Computed values

HSE06 run on Ti2Ta2Cr in P-1 finished: near-Fermi-level density of states (DOS, window half-width ≈ 0.4 eV) = 0.840 states/eV per atom
PBEsol run on Sr6Ir3ZnCd2 in Cm, #8 finished: near-Fermi-level density of states (DOS, window half-width ≈ 0.4 eV) = 0.605 states/eV per atom, Hill-averaged shear modulus GH = 8.09 GPa, polycrystalline Young's modulus (Hill) = 21.83 GPa, maximum zone-centre vibrational frequency of the computational cell = 218.6 cm^-1, ΔE_mix vs. R3m Sr2IrZn and R3m Sr2IrCd = -1.379 meV atom⁻¹, VRH Poisson's ratio = 0.350
WC run on ZrTi2Pd3Zn6 in Imm2, #44 finished: near-Fermi-level density of states (DOS, window half-width ≈ 0.4 eV) = 0.478 states/eV per atom, ΔE_mix vs. F-43m TiPdZn2 and F-43m ZrPdZn2 = 4.113 meV atom⁻¹
SCAN run on TiTe2 (titanium ditelluride) in Fd-3m, #227 finished: near-Fermi-level density of states (DOS, window half-width ≈ 0.4 eV) = 0.442 states/eV per atom
PBEsol run on Ti6NbMoGe4 in C2/m, #12 finished: near-Fermi-level density of states (DOS, window half-width ≈ 0.4 eV) = 0.713 states/eV per atom, Hill-averaged shear modulus GH = 64.71 GPa, polycrystalline Young's modulus (Hill) = 170.2 GPa, VRH Poisson's ratio = 0.315, vL (polycrystal) = 5.894 km s⁻¹, aggregate shear-wave velocity VS = 3.062 km s⁻¹
PBEsol run on Cu4Al3GaGe4 in I4mm, #107 finished: near-Fermi-level density of states (DOS, window half-width ≈ 0.4 eV) = 0.307 states/eV per atom, single-crystal elastic constant C11 = 90.84 GPa, single-crystal elastic constant C12 = 99.34 GPa, single-crystal elastic constant C13 = 77.65 GPa, single-crystal elastic constant C33 = 188.1 GPa, single-crystal elastic constant C44 = 11.22 GPa
r²SCAN run on TiNb5W2Al4 in I4mm, +2.4% shear strain between [110] and [001] finished: near-Fermi-level density of states (DOS, window half-width ≈ 0.4 eV) = 0.677 states/eV per atom, strain energy = 2.047 meV atom⁻¹, shear stress τ = 1.679 GPa
PBEsol+SOC run on L10 FeCo in P4/mmm finished: near-Fermi-level density of states (DOS, window half-width ≈ 0.4 eV) = 0.895 states/eV per atom, maximum site-projected spin moment = 2.752 μB, maximum absolute m_orb over all atomic sites = 0.070 μB [lab value: FeCo (Pm-3m): ordered moment 2.9 μB (for Fe)]